Simulation summary

When the Au(i) defect in monoclinic HfO2 (overall spin moment 0 μB when the defect charge is +1, 1 μB when it is 0) is calculated with HSE06 (remark: one charge is never the lowest (negative U); from an extrapolated curve; such barriers missed their lab check, and real ones can be far lower), the classical barrier to electron trapping by the defect in charge state +1, from configuration-coordinate curves is 0.05 eV.

When N on O's site in alpha-quartz SiO2 [P3221] (net spin 1 μB at charge 0 and 0 μB at charge -1) is calculated with DD-r2SCAN (remark: such barriers missed their lab check, and real ones can be far lower), the classical barrier to electron trapping by the defect in charge state 0, from configuration-coordinate curves is 2.22 eV and the Marcus-theory energy barrier to electron capture, initial charge 0 is 2.23 eV.

When the Si(i) defect in beta-Si3N4 (overall spin moment 0 μB when the defect charge is 0, 1 μB when it is -1) is calculated with r2SCAN (remark: the spin is unsure; a lower electronic state was found; one vibration describes it poorly; from an extrapolated curve; such barriers missed their lab check, and real ones can be far lower), the classical barrier to electron trapping by the defect in charge state 0, from configuration-coordinate curves is 0.01 eV.

When the Sb(N) defect in alpha-GaN (overall spin moment 1 μB when the defect charge is +1, 0 μB when it is 0) is calculated with HISS (remark: such barriers missed their lab check, and real ones can be far lower), the classical barrier to electron trapping by the defect in charge state +1, from configuration-coordinate curves is 1.89 eV, the Marcus-theory energy barrier to electron capture, initial charge +1 is 2.32 eV and the Marcus hole-capture barrier, q = 0 is 0.19 eV.

We ran r2SCAN on the As(O) defect in monoclinic Ga2O3 (3-fold Ga-coordinated O site, mean distance 1.87 Å, total magnetic moment 0 μB for q = +1 and 1 μB for q = 0, metastable configuration for q = 0) (remark: one charge is never the lowest (negative U); from an extrapolated curve; such barriers missed their lab check, and real ones can be far lower) and found that its classical barrier to electron trapping by the defect in charge state +1, from configuration-coordinate curves is 0.28 eV and its Marcus-theory energy barrier to electron capture, initial charge +1 is 0.23 eV.

When the Pd(Si) defect in 4H-SiC (at the h site of Si, total magnetic moment 0 μ_B for q = +2 and 1 μ_B for q = +1) is calculated with HSE06 (remark: such barriers missed their lab check, and real ones can be far lower), the height of the crossing point above the initial-state minimum in the configuration coordinate diagram, hole capture at q = +1 is 0.01 eV and the Marcus hole-capture barrier, q = +1 is 0.00 eV.

We ran r2SCAN on a nearest-neighbor V(O)–Sn(In) pair in InGaZnO4 [#10] (with cation ordering, the In site having 6 O at 2.19 Å on average and the O site 1 Ga + 3 In at 2.15 Å on average, spin moment 0 μB at charge +3 and 1 μB at charge +2, metastable form taken at charge +2) (remark: one charge is never the lowest (negative U); the pair isn't bound at some charges; one vibration describes it poorly; from an extrapolated curve; such barriers missed their lab check, and real ones can be far lower) and found that its classical barrier to electron trapping by the defect in charge state +3, from configuration-coordinate curves is 0.10 eV, its Marcus-theory energy barrier to electron capture, initial charge +3 is 0.06 eV and its Marcus hole-capture barrier, q = +2 is 0.08 eV.

When interstitial H next to interstitial O in diamond cubic Si [Fd-3m] (net spin 0 μB at charge +1 and 1 μB at charge 0) is calculated with HSE06 (remark: one charge is never the lowest (negative U); from an extrapolated curve; such barriers missed their lab check, and real ones can be far lower), the classical barrier to electron trapping by the defect in charge state +1, from configuration-coordinate curves is 0.12 eV and the height of the crossing point above the initial-state minimum in the configuration coordinate diagram, hole capture at q = 0 is 1.13 eV.